Computed values

Q: What does DD-PBE0 on HSE06 geometries give for a nearest-neighbor Si(Zr)–Ge(Zr) pair in baddeleyite (ZrO2) (charge +1, spin 1/2, about C1 symmetry, nucleus: O with 3 Zr at 2.12 to 2.25 Å and 1 O at 2.14 Å, with the most spin)?
A: The ¹⁷O hyperfine coupling (Axx + Ayy + Azz)/3 is -73.5 MHz, the uniaxial hyperfine constant b of the oxygen-17 nucleus (A∥ = a + 2b) is -90.0 MHz, the ¹⁷O CQ is -8.35 MHz and the N↑ − N↓ in the atom's Voronoi cell is 0.564 electrons.

Q: What does PBEsol on HSE06 geometries give for Ta(Hf) in HfO2 (Pca2_1, #29) (charge -1, spin 1, about C1 symmetry, nucleus: O with 3 Hf at 2.03 to 2.14 Å, 3.54 Å from the atom with the most spin) (remark: the electron may be partly the host's own)?
A: The ¹⁷O hyperfine coupling (Axx + Ayy + Azz)/3 is -5.37 MHz, the uniaxial hyperfine constant b of the oxygen-17 nucleus (A∥ = a + 2b) is -0.96 MHz, the ¹⁷O CQ is 1.41 MHz and the N↑ − N↓ in the atom's Voronoi cell is 0.027 electrons.

Task: estimate the HSE06 result for a nearest-neighbor N(O)–F(O) pair in theta-Al2O3 (charge -1, spin 1/2, on the O site with 3 Al at a mean 1.83 Å and the O site with 4 Al at a mean 1.93 Å, about C1 symmetry, nucleus: O with 3 Al at 1.78 to 1.88 Å, 3.4 Å from the atom with the most spin) (remark: this charge is never the stable one).
Answer: ¹⁷O hyperfine coupling (Axx + Ayy + Azz)/3 -95.7 MHz, uniaxial hyperfine constant b of the oxygen-17 nucleus (A∥ = a + 2b) -5.73 MHz, ¹⁷O CQ 3.14 MHz, ηQ 0.15, N↑ − N↓ in the atom's Voronoi cell 0.062 electrons and s-orbital spin population in the atom's PAW sphere 0.010 electrons

Q: What does DD-PBE0 on HSE06 geometries give for a nearest-neighbor Vac(O)–Mg(Hf) pair in ordered Hf0.5Zr0.5O2 (Pc, #7) (polar orthorhombic phase, Hf and Zr in alternate (001) planes, charge +1, spin 1/2, on the O site with 2 Hf and 1 Zr at a mean 2.11 Å, about C1 symmetry, nucleus: O with 2 Zr at 2.15 to 2.26 Å and 1 Mg at 2.21 Å, with the most spin) (remark: this charge is never the stable one)?
A: The ¹⁷O hyperfine coupling (Axx + Ayy + Azz)/3 is -42.4 MHz, the uniaxial hyperfine constant b of the oxygen-17 nucleus (A∥ = a + 2b) is -122 MHz, the ¹⁷O CQ is -13.8 MHz and the N↑ − N↓ in the atom's Voronoi cell is 0.810 electrons.